Computed values

We ran HSE06 hybrid DFT on C on O's site next to N on O's site in monoclinic ZrO2 [P21/c] (charge +2, spin 1/2, on the O site with 3 Zr at a mean 2.09 Å and the O site with 3 Zr at a mean 2.09 Å, about C1 symmetry, nucleus: Zr with 5 O at 2.06 to 2.18 Å, 1 N at 2.28 Å and 1 C at 2.29 Å, 2.29 Å from the atom with the most spin) (remark: hardly checked against measurements for such a metal; the orbital term is left out, and may be large; the isotropic part lacks core polarization) and found that its ⁹¹Zr anisotropic hyperfine coupling constant b (A∥ = a + 2b) is -16.6 MHz.

When the Al_Hf-La_Hf associate in ordered Hf0.5Zr0.5O2 [Pc, No. 7] (polar orthorhombic phase, Hf and Zr in alternate (001) planes, charge -1, spin 1/2, about C1 symmetry, nucleus: Zr with 7 O at 2.02 to 2.28 Å, 2.28 Å from the atom with the most spin) is calculated with r2SCAN on HSE06 geometries (remark: this charge is never the stable one; the isotropic part lacks core polarization; in a test radical the isotropic part was over 25% off the all-electron value), the ⁹¹Zr anisotropic hyperfine coupling constant b (A∥ = a + 2b) is 0.37 MHz.